Simulation summary

## orthorhombic N5Nb7Ta [Amm2], neutral missing Nb atom (site 2 of 4), 26-atom cell
r²SCAN results
density of states within about 0.4 eV of the Fermi level: 0.458 states/eV per atom

## rhombohedral FeKO3 [R-3m]
LDA results
density of states within about 0.4 eV of the Fermi level: 0.384 states/eV per atom

## tetragonal Ga2MgTi [P4/mmm], Al on the Mg site, 1 in 8
PBEsol results
density of states within about 0.4 eV of the Fermi level: 0.447 states/eV per atom

## triclinic BiGeTe3 [P-1]
rVV10 results
density of states within about 0.4 eV of the Fermi level: 0.577 states/eV per atom

## 1T-TiTe2 [P-3m1], In substituting for Ti, 1 in 9
r2SCAN+D3(BJ) results
density of states within about 0.4 eV of the Fermi level: 0.440 states/eV per atom

## rhombohedral Au3In3Sn [R-3]
r2SCAN+SOC results
density of states within about 0.4 eV of the Fermi level: 0.382 states/eV per atom

## hexagonal dihafnium sulfide [P6_3/mmc], F on the S site, 1 in 8
OFR2 results
density of states within about 0.4 eV of the Fermi level: 0.554 states/eV per atom

## rhombohedral Ca3N8Nb3Ta [R-3m]
PBEsol results
density of states within about 0.4 eV of the Fermi level: 0.245 states/eV per atom
shear modulus (Hill average): 134.0 GPa
Young's modulus (Hill average): 323.9 GPa
elastic constant C11: 418.4 GPa
elastic constant C12: 93.85 GPa
elastic constant C13: 82.43 GPa

## Ta3S2 [I4/mmm]
rVV10 results
density of states within about 0.4 eV of the Fermi level: 0.534 states/eV per atom

## D019 InTi3 [P6_3/mmc], Cd on the In site, 1 in 6
MS-B86bl results
density of states within about 0.4 eV of the Fermi level: 1.232 states/eV per atom

## monoclinic GaPd2Sr [C2/m], Zn on the Ga site (site 2 of 2), 1 in 9
HSE06 results
density of states within about 0.4 eV of the Fermi level: 0.328 states/eV per atom

## monoclinic BiGaGe3Te6 [Cm], neutral missing Ge atom (site 2 of 3), 33-atom cell
r²SCAN results
density of states within about 0.4 eV of the Fermi level: 0.315 states/eV per atom